At the PET-OMAD-S (machine-learned potential) level, trigonal Rh2RuSc3 (P-3m1, trigonal) shows a bulk modulus B of 141 GPa. At the DFT-HSE06 level, LaTi2Si2N (I4/mmm) shows a bulk modulus B of 119 GPa. According to DFT-HSE06, rhombohedral Mg3Ba2Ge (R-3m, rhombohedral) has a bulk modulus B of 29 GPa. According to PET-MAD-S 1.6 (machine-learned potential), Fr2ZnCdI6 (P-3m1) has a bulk modulus B of 13 GPa. At the DFT-PBEsol level, orthorhombic Mo4Ti3Ta (Pmmm, orthorhombic) shows a bulk modulus B of 199 GPa. At the DFT-PBEsol level, TiCo3Ga4 (P4/mmm) shows a bulk modulus B of 175 GPa. At the DFT-PBEsol level, hexagonal PdMoGe (P-62m, hexagonal) shows a bulk modulus B of 217 GPa. At the MACE-MPA-0 (machine-learned potential) level, hexagonal TaHfAsP (P-6m2, hexagonal) shows a bulk modulus B of 143 GPa. At the PET-OMAD-S (machine-learned potential) level, tetragonal Cu2AgRu3 (P4/mmm, tetragonal) shows a bulk modulus B of 211 GPa. According to DFT-r2SCAN, CrSi (P213) has a bulk modulus B of 225 GPa. At the PET-OMat-S (machine-learned potential) level, trigonal ordered HgS0.5Se0.5 (P3m1, trigonal) shows a bulk modulus B of 45 GPa. According to DFT-PBEsol, tetragonal ordered In0.25Ga0.5Al0.25Sb (I-4, tetragonal) has a bulk modulus B of 50 GPa. At the PET-MAD-S 1.6 (machine-learned potential) level, cubic Hf3CdN4 (Pm-3m, cubic) shows a bulk modulus B of 237 GPa. At the PET-OMat-S (machine-learned potential) level, tetragonal Ga3Rh2Ru (P4/mmm, tetragonal) shows a bulk modulus B of 184 GPa. At the DFT-PBEsol level, tetragonal CsRbSe (P4/nmm, tetragonal) shows a bulk modulus B of 12 GPa. According to PET-OMat-S (machine-learned potential), Ni2AuIn (P4/mmm) has a bulk modulus B of 143 GPa. At the BLYP level, cubic PbRhHfLi (F-43m, cubic) shows a bulk modulus B of 102 GPa. According to PET-OMAD-S (machine-learned potential), L12 ZrPt3 (Pm-3m) has a bulk modulus B of 219 GPa. According to DFT-HSE06, KLi4NBr2 (R-3m) has a bulk modulus B of 30 GPa. According to DFT-PBEsol, L21 GaNi2Ta has a bulk modulus B of 215 GPa. At the DFT-PBEsol level, cubic Ni2As (Fm-3m, cubic) shows a bulk modulus B of 172 GPa. According to DFT-PBEsol, monoclinic ordered TaAl0.25Ga0.75B (Cm, monoclinic) (remark: doubtful: it relaxed to a cell whose proportions differ from the given one's by over 8%) has a bulk modulus B of 202 GPa. At the DFT-r2SCAN level, monoclinic ordered Mg0.25Zn0.25Hg0.5S (Cm, monoclinic) shows a bulk modulus B of 62 GPa. At the PET-OMAD-S (machine-learned potential) level, Ti5VC3 (P31m) (remark: doubtful: the cell is unstable against strain in DFT) shows a bulk modulus B of 144 GPa. According to DFT-PBEsol, trigonal ordered Rb0.5K0.5Se0.5S0.5 (P3m1, trigonal) has a bulk modulus B of 17 GPa. According to PET-OMAD-S (machine-learned potential), tetragonal AuRhMg4 (P4/mmm, tetragonal) has a bulk modulus B of 66 GPa. At the DFT-PBEsol level, cubic SnPtMgLi (F-43m, cubic) shows a bulk modulus B of 98 GPa. At the DFT-PBEsol level, rhombohedral NiIr4 (R-3m, rhombohedral) shows a bulk modulus B of 353 GPa. At the DFT-PBEsol level, cubic InRhCuHf (F-43m, cubic) shows a bulk modulus B of 163 GPa. According to PET-OMAD-S (machine-learned potential), tetragonal In2CuAsS2 (I-4m2, tetragonal) has a bulk modulus B of 64 GPa. At the DFT-r2SCAN level, B1 AgBr shows a bulk modulus B of 46 GPa. Measurements on it find a bulk modulus of 40.6 GPa (rock salt, 298 K, adiabatic, ultrasonic pulse). According to DFT-r2SCAN, Au4TeSe5 (I4/m) has a bulk modulus B of 88 GPa.